Computed values

We ran ωB97X-D3(BJ) on the gas-phase reaction Ru(EtCp)(dmpd) + Si(NH2)4 → Ru(dmpd)(NH2) + Si(NH2)3(cyclo[C(CH2CH3)CHCHCHCH]) (second reactant: a molecular model of an amino group; surface modeled: silicon nitride; dmpd: 2,4-dimethylpentadienyl) and found that its internuclear separation of the reacting Ru–C bond in the first reactant is 2.18 Å, its Mayer bond order of the first reactant's reacting ruthenium–carbon bond is 2.23, its Ru Hirshfeld charge (first reactant) is 0.34 e, its d(Si–N) of the reacting bond in the second reactant is 1.72 Å, its Mayer bond order (MBO) of the reactive Si–N bond in the second reactant is 1.18 and its Hirshfeld charge on Si in the second reactant is 0.46 e.